{"compound": "RhCl3···SiHCl reactant complex on the gas-phase insertion pathway to Rh(SiHCl2)Cl2", "system": "multiplicity: singlet", "method": "ωB97X-D3(BJ)", "Rh–Cl distance (bond broken in the reaction) [Å]": 2.22, "Rh-Cl Mayer bond order (bond broken by the reaction)": 0.83, "Rh-Si internuclear distance for the bond formed in going from reactants to products [Å]": 3.33, "Mayer bond index of the Rh-Si bond that the reaction creates": 0.04, "Si-Cl internuclear distance for the bond formed in going from reactants to products [Å]": 2.35, "Mayer bond index of the Si-Cl bond that the reaction creates": 0.60}